Calculated properties

NiSbO₂ (C222₁, no. 20), +3% axial strain in the [100] direction
functional: MACE-MPA-0 (machine-learned potential)
remark: doubtful: it relaxed to a cell whose proportions differ from the given one's by over 8%; without LO-TO splitting
maximum zone-center phonon frequency (no LO-TO splitting): 514 1/cm

AuYSrS₃ (Cmcm, no. 63)
functional: DFT-PBEsol
remark: without LO-TO splitting
maximum zone-center phonon frequency (no LO-TO splitting): 304 1/cm

GaAlIn₂Se₄ (P1, no. 1)
functional: DFT (LDA)
mean atomic volume: 25.1 Å^3/atom

In4As2PSb (I-4)
functional: hybrid DFT (HSE06)
formation enthalpy: -0.30 eV/atom

AuMgBa₂ (Amm2, no. 38)
functional: hybrid DFT (HSE06)
formation enthalpy: -0.37 eV/atom

SnSi₇ (P4̄m2, no. 115), -0.5% biaxial strain parallel to (001)
functional: HSE12s
calculated band gap: 0.80 eV

Rb2Cs2HgP2 (R-3m)
functional: DFT-PBEsol
remark: without LO-TO splitting
maximum zone-center phonon frequency (no LO-TO splitting): 321 1/cm

Cu₇Ti (Fm3̄m, no. 225), using the TiIr₇ cell parameters
functional: optB86b-vdW
remark: doubtful
maximum atom-resolved spin moment: 0.585 μ_B

TaLaMg₂Se₆ (R3̄, no. 148)
functional: DFT-PBEsol
formation enthalpy: -1.11 eV/atom

HgAg₂GeTe₃S (Cm, no. 8)
functional: hybrid DFT (HSE06)
electron band mass: 0.11 m_e

RbF₂ (I4/mmm, no. 139)
functional: r2SCAN+D3(BJ)-ATM
mean atomic volume: 18.5 Å^3/atom

TaGdO₄ (P2/c, no. 13), +2% biaxial strain parallel to (001), zero out-of-plane strain
functional: DFT-PBEsol
remark: without LO-TO splitting
maximum zone-center phonon frequency (no LO-TO splitting): 768 1/cm

CrWV₄ (P4/mmm, no. 123)
functional: DFT (r2SCAN)
lowest optical-branch frequency at the BZ center (negative for an imaginary mode): -48.22 1/cm

tetragonal scheelite BiVO4 (I41/a), +1% biaxial strain in the (001) plane
functional: MACE-MPA-0 (machine-learned potential)
energy difference ΔE with respect to the unstrained lattice: 1.641 meV/atom
average of the two in-plane principal stresses (tension taken as positive): 1.963 GPa

Ni₂YP₂ (P3̄m1, no. 164)
functional: hybrid DFT (HSE06)
remark: doubtful: it includes the strain energy of another functional's geometry
formation enthalpy: -0.98 eV/atom

TaYO₄ (I4₁/amd, no. 141)
functional: PET-OMAD-S (machine-learned potential)
bulk modulus B0: 134 GPa